* the reaction Si2H6* → 2 SiH3* on Co/Si-terminated CoSi(100) precovered with 0.6 iPr-dad per nm², 1.56 nm² cell, iPr-dad: 1,4-diisopropyl-1,4-diazabutadiene: rev-vdW-DF2 length of the breaking Si-Si bond at the TS 3.40 Å, magnitude of the TS imaginary frequency with the slab atoms held fixed 158 1/cm, total net Bader charge of the adsorbed species in the TS geometry 0.09 e, E<sub>ZPE</sub>(TS) − E<sub>ZPE</sub>(IS) 0.01 eV
* Si<sub>3</sub>H<sub>8</sub>(ads) → SiH<sub>3</sub>SiH<sub>2</sub>(ads) + SiH<sub>3</sub>(ads) on Si-terminated MoSi<sub>2</sub>(112) (tetragonal phase) precovered with 6.5×10¹⁴ Br atoms/cm², surface cell area 1.24 nm²: rev-vdW-DF2 (remark: the layer has a lower arrangement that the search missed; the barrier may be too high, as the path starts above the reactants' lowest state; the surface itself rearranges; the layer rearranges into a higher form than its reference, and a lower one may exist) length of the breaking Si-Si bond at the TS 2.82 Å, magnitude of the TS imaginary frequency with the slab atoms held fixed 115 1/cm, total net Bader charge of the adsorbed species in the TS geometry 0.27 e, E<sub>ZPE</sub>(TS) − E<sub>ZPE</sub>(IS) 0.01 eV
* SiH<sub>3</sub>SiHSiH<sub>3</sub>(ads) → SiH<sub>3</sub>SiH(ads) + SiH<sub>3</sub>(ads) on TiSi(210) (Si termination, cell axes b < c < a): rev-vdW-DF2 length of the breaking Si-Si bond at the TS 3.10 Å, magnitude of the TS imaginary frequency with the slab atoms held fixed 39 1/cm, total net Bader charge of the adsorbed species in the TS geometry -1.16 e, E<sub>ZPE</sub>(TS) − E<sub>ZPE</sub>(IS) -0.04 eV